First-principles data

HgCd2ZnS4 [P-42m, tetragonal] | WC | G_H: 19.98 GPa | VRH Young's modulus: 54.41 GPa | ω_max(Γ) of the simulation cell: 297.8 1/cm | ΔH_mix relative to Cd3HgS4 (P-43m) and Zn3HgS4 (P-43m): 3.781 meV per atom | Poisson's ratio ν_H in the Hill approximation: 0.362 | longitudinal wave speed c_L in a polycrystal: 4.099 km s⁻¹